DFT results

bare β-Si3N4(0001), F atom (bonded to S, and to Si of the surface) of intact adsorbed SF6, coverage 0.67 per nm² by r2SCAN+rVV10 (remark: the surface is metastable, as it has a lower form; at best metastable, as a reacted form is lower) → bonded F–S distance 1.72 Å, length of the F-Si bond to the substrate 1.92 Å, height z (z = 0 at the top heavy atom of the adsorbate-free surface) 1.1 Å